Ni segregated at the Σ3 (111)[1-10] symmetric tilt grain boundary in fcc Rh, Γ = 1/0.75 atoms/nm²
functional: r²SCAN
remark: not checked against measurements; the host has moments that may be an artifact
surface binding energy of the solute relative to a substitutional site in bulk Rh, negative for binding, at the most stable site on either fracture surface: -0.23 eV